First-principles data

beta1-trinickel silicide by revPBE+D3 => incompressibility 245 GPa
EuOs4Sb12 (Im-3) by revPBE+D3 => sound velocity, longitudinal 4.28 km s⁻¹, S-wave velocity V_S 2.27 km s⁻¹, Debye temperature θ_D 261 K [expt.: Debye temperature 304 K (filled skutterudite, single crystal, calorimetric, fitted together with an Einstein mode)]